{"formula": "orthorhombic YSeF (yttrium fluoroselenide)", "sg": "Pnma", "case": "H_i^× defect, 24-atom cell", "xc": "PBEsol", "max. displacement of host atoms [Å]": 0.243}
{"formula": "CsZn2BO3Cl2", "sg": "R32", "case": "neutral B interstitial, 36-atom cell", "xc": "r2SCAN", "max. displacement of host atoms [Å]": 1.782}
{"formula": "triclinic GeSi12C3", "sg": "P1", "case": "Va_Si^× defect (site 4 of 12), 32-atom cell", "xc": "r2SCAN", "max. displacement of host atoms [Å]": 2.076}
{"formula": "Sc5Pt4Ga", "sg": "P4/mmm", "case": "neutral Pt-on-Sc antisite (next to 8 Pt and 6 Sc), 40-atom cell", "xc": "r2SCAN", "max. displacement of host atoms [Å]": 0.423}
{"formula": "trigonal Ca2H3Br", "sg": "P-3m1", "case": "Ca_i^× defect, 54-atom cell", "xc": "HSE06", "max. displacement of host atoms [Å]": 0.818}
{"formula": "tetragonal Pd4MgBa2Sb3", "sg": "P-4m2", "case": "B_i^× defect, 30-atom cell", "xc": "r2SCAN", "max. displacement of host atoms [Å]": 0.575}
{"formula": "orthorhombic MnCrSb2O8", "sg": "Cmmm", "case": "He_i^× defect, 24-atom cell", "xc": "r2SCAN", "remark": "not the ground state", "max. displacement of host atoms [Å]": 0.288}
{"formula": "trigonal Zn4Cd2S3Se3", "sg": "P3m1", "case": "S_i^× defect, 48-atom cell", "xc": "HSE06", "max. displacement of host atoms [Å]": 1.230}
{"formula": "Hf3SnSe8", "sg": "P2/m", "case": "neutral O interstitial, 24-atom cell", "xc": "r2SCAN+D3(BJ)", "max. displacement of host atoms [Å]": 1.073}
{"formula": "CaZn4Ge3", "sg": "P4/mmm", "case": "neutral O interstitial, 32-atom cell", "xc": "r2SCAN", "max. displacement of host atoms [Å]": 0.169}
{"formula": "orthorhombic PdRb2F2Cl2", "sg": "Cmmm", "case": "Pd_i^× defect, 28-atom cell", "xc": "r2SCAN", "max. displacement of host atoms [Å]": 0.221}
{"formula": "orthorhombic Zn5Au2Ca", "sg": "Immm", "case": "C_i^× defect, 24-atom cell", "xc": "PBEsol", "max. displacement of host atoms [Å]": 0.467}
{"formula": "rhombohedral PbSrSe2", "sg": "R-3m", "case": "Cu_i^× defect, 28-atom cell", "xc": "r2SCAN", "max. displacement of host atoms [Å]": 0.259}
{"formula": "rhombohedral V3C2", "sg": "R-3c", "case": "H_i^× defect, 40-atom cell", "xc": "r2SCAN", "max. displacement of host atoms [Å]": 0.061}
{"formula": "orthorhombic RuMgSi4", "sg": "Fmmm", "case": "Si_i^× defect, 24-atom cell", "xc": "r2SCAN", "max. displacement of host atoms [Å]": 1.882}
{"formula": "cubic PbCl2 (lead chloride)", "sg": "Fm-3m", "case": "Pb_i^× defect, 24-atom cell", "xc": "r2SCAN+rVV10", "max. displacement of host atoms [Å]": 1.519}
{"formula": "tetragonal Zn2La5Te", "sg": "I4/mcm", "case": "Te_i^× defect, 32-atom cell", "xc": "r2SCAN", "max. displacement of host atoms [Å]": 1.187}
{"formula": "YRhAu2", "sg": "P4/mmm", "case": "neutral B interstitial, 32-atom cell", "xc": "r2SCAN", "max. displacement of host atoms [Å]": 0.164}
{"formula": "Hf4MoC5", "sg": "R-3m", "case": "neutral C interstitial, 30-atom cell", "xc": "r2SCAN", "max. displacement of host atoms [Å]": 0.517}
{"formula": "orthorhombic RuW3Ta4", "sg": "Pmmm", "case": "N_i^× defect, 32-atom cell", "xc": "r2SCAN", "max. displacement of host atoms [Å]": 0.306}
{"formula": "orthorhombic CrSCl (chromium sulfide chloride)", "sg": "Pmmn", "case": "S_i^× defect, 24-atom cell", "xc": "r2SCAN+rVV10", "max. displacement of host atoms [Å]": 0.470}
{"formula": "Ag2CuInS4", "sg": "I-4", "case": "neutral Li interstitial, 32-atom cell", "xc": "r2SCAN", "max. displacement of host atoms [Å]": 0.186}
{"formula": "trigonal VMnRbBr6", "sg": "P312", "case": "neutral vanadium self-interstitial, 27-atom cell", "xc": "r2SCAN", "max. displacement of host atoms [Å]": 0.263}
{"formula": "Sn6GeSi3", "sg": "P1", "case": "neutral Si vacancy (next to 1 Ge and 3 Si), 30-atom cell", "xc": "PBEsol", "max. displacement of host atoms [Å]": 1.965}
{"formula": "YNi3AlB", "sg": "P6/mmm", "case": "neutral C interstitial, 36-atom cell", "xc": "r2SCAN", "max. displacement of host atoms [Å]": 0.340}
{"formula": "Hf5Sn3", "sg": "P63/mcm", "case": "neutral Sn interstitial, 32-atom cell", "xc": "r2SCAN", "max. displacement of host atoms [Å]": 0.243}
{"formula": "monoclinic ordered In0.125Ga0.875P0.625As0.375", "sg": "Pm", "case": "O_i^× defect, 32-atom cell", "xc": "r2SCAN", "max. displacement of host atoms [Å]": 0.503}
{"formula": "monoclinic VMg3O4", "sg": "P2/c", "case": "Li_i^× defect, 32-atom cell", "xc": "r2SCAN", "max. displacement of host atoms [Å]": 0.250}
{"formula": "Cd3Zn3S4Se2", "sg": "P1", "case": "neutral Se interstitial, 36-atom cell", "xc": "r2SCAN", "max. displacement of host atoms [Å]": 1.205}
{"formula": "monoclinic ordered Ga0.875Al0.125P", "sg": "Pm", "case": "H_i^× defect, 32-atom cell", "xc": "r2SCAN", "max. displacement of host atoms [Å]": 0.527}
{"formula": "tetragonal MnCs3H5", "sg": "I4/mcm", "case": "H_i^× defect, 36-atom cell", "xc": "r2SCAN", "max. displacement of host atoms [Å]": 0.617}
{"formula": "tetragonal AlNi3Y2Si4", "sg": "P-4m2", "case": "Al_i^× defect, 30-atom cell", "xc": "r2SCAN", "max. displacement of host atoms [Å]": 1.979}